Computed values

[PET-OMat-S (machine-learned potential)] MgLa2O4 (Cmce), (110) surface plane, 5.0 Å thin film: surface energy γ = 0.9 J/m²
[r2SCAN meta-GGA] BaPdInGa (R3m), (11-20) surface plane, 4.5 Å thin film: surface energy γ = 0.7 J/m²
[HSE06 hybrid DFT] Hf2Zr2Nb3N7 (C2/m), (100) surface, 9.9 Å film (remark: doubtful: it includes the strain energy of another functional's geometry): surface energy γ = 2.1 J/m²
[HSE06 hybrid DFT] YWN3 (C2/m), (010) surface, 3.6 Å film: surface energy γ = 1.1 J/m²
[r2SCAN meta-GGA] Ta3Nb2W5 (P2/m), (110) surface plane, 4.7 Å thin film: surface energy γ = 3.3 J/m²
[DFT (PBEsol)] Rh5Sn (Cmmm), (010) surface plane, 5.8 Å thin film: surface energy γ = 2.8 J/m²
[mBEEF] MoSi2-type Ti2Pd (I4/mmm), (101) surface, 14.7 Å film (remark: doubtful: it includes the strain energy of another functional's geometry): surface energy γ = 2.1 J/m²
[r2SCAN meta-GGA] ScZrN2 (R-3m), (10-10) surface plane, 9.2 Å thin film: surface energy γ = 3.0 J/m²